DFT results

* trigonal GaAlNAs [P3m1, no. 156]: PBEsol heat of formation -0.25 eV/atom
* cubic ScAg₂Mg [Fm3̄m, no. 225]: PET-OMAD-S (machine-learned potential) heat of formation -0.29 eV/atom